DFT results

| Crystal | Symmetry | Method | Hill shear modulus [GPa] | Young's modulus E in the Hill approximation [GPa] | Voigt-Reuss-Hill Poisson ratio ν_VRH | Longitudinal wave speed cL in a polycrystal [km s⁻¹] | Transverse elastic wave velocity in the polycrystal [km s⁻¹] | Debye temperature from elastic constants [K] |
|---|---|---|---|---|---|---|---|---|
| Ba2GeSe4 | Ama2, no. 40 | SevenNet-0 (machine-learned potential) | 7.81 | 21.00 | 0.343 | 2.653 | 1.296 | 134.0 |